r2SCAN predicts that Zn2LiNaP2 (space group P63mc, hexagonal) has an electronic part of the relative permittivity (εel) of 7.99.

r2SCAN+U+V gives Cr3BiSe6 (space group C2/m, monoclinic) (element: Cr) a mean Hubbard parameter U from r2SCAN linear-response calculations of 5.71 eV and an average intersite interaction V with the ligands from r2SCAN linear-response theory of 0.30 eV.